[rev-vdW-DF2] ScBC (Cmcm): ΔHf = -0.6 eV atom⁻¹
[GGA-PBE] Ru4Os2Cu3 (P-3m1): ΔHf = 0.0 eV atom⁻¹
[r²SCAN] Li2Ga7 (R3m): ΔHf = -0.2 eV atom⁻¹
[r²SCAN] Y3CoIr2Sn3 (P-62m): ΔHf = -0.8 eV atom⁻¹
[GGA-PBE] TiIrBe2 (Fm-3m): ΔHf = -0.6 eV atom⁻¹
[GGA-PBE] Pd3Sn7Sb2 (P-3m1): ΔHf = -0.2 eV atom⁻¹
[r²SCAN] CrOsO4 (P2/c): ΔHf = -1.7 eV atom⁻¹
[r²SCAN] Fe8N7 (R-3m): ΔHf = -0.1 eV atom⁻¹
[r²SCAN] V2Be3B (Cmcm): ΔHf = -0.4 eV atom⁻¹
[r²SCAN+rVV10] Zr5SiSb3 (P63/mcm): ΔHf = -0.9 eV atom⁻¹
[r²SCAN] Zr2BSe (R-3m), no spin: ΔHf = -1.2 eV atom⁻¹
[r²SCAN] kagome metal CsTi3Bi5: ΔHf = -0.4 eV atom⁻¹